Simulation summary

According to RPA, 1T-tin diselenide (on the r2SCAN+rVV10 structure) (remark: from white Sn) has a ΔE_f of -0.5 eV/atom. In experiments on it, the formation enthalpy is -124.7 kJ/mol (298 K). At the r2SCAN+D4 level, portlandite (calcium hydroxide) shows a ΔE_f of -2.0 eV/atom. In the lab, it shows a formation enthalpy of -235.8 kcal/mol, or -2.045 eV/atom (portlandite, 298 K). At the vdW-DF-cx level, scheelite-type barium molybdate shows a ΔE_f of -2.6 eV/atom. Experimentally, BaMoO4 (I41/a) has a formation enthalpy of -2.67 eV/atom (298 K). According to vdW-DF-cx, antifluorite Na2Se (Fm-3m) has a ΔE_f of -1.1 eV/atom. Experimentally, Na2Se (Fm-3m) has a formation enthalpy of -341.4 kJ/mol (298 K). According to rev-vdW-DF2, Sb₅O₇I (No. 14) has a ΔE_f of -1.3 eV/atom. At the rVV10 level, ScCl3 (R-3) shows a ΔE_f of -2.3 eV/atom. As measured, it has a formation enthalpy of -925.1 kJ/mol, or -2.397 eV/atom (298 K). At the BLYP level, K₃SmGa₃B₁₂S₁₂I (No. 182) shows a ΔE_f of -0.8 eV/atom. According to PBEsol, NaBO2 (R-3c) has a ΔE_f of -2.3 eV/atom. Measurements on it find a formation enthalpy of -977 kJ/mol (298 K). At the r2SCAN+rVV10 level, cubic titanium tetrabromide shows a ΔE_f of -1.3 eV/atom. When it is measured, the formation enthalpy is -616.7 kJ/mol (298 K). According to HSE06, TiNiSb (F-43m) has a ΔE_f of -0.6 eV/atom. According to HSE06, corrected for spin-orbit coupling, monoclinic TaNi₃ has a ΔE_f of -0.3 eV/atom. According to r2SCAN0, FeB-type manganese monoboride (No. 62) has a ΔE_f of 0.0 eV/atom. In experiments on it, the formation enthalpy is -75.3 kJ/mol (orthorhombic, 298.15 K).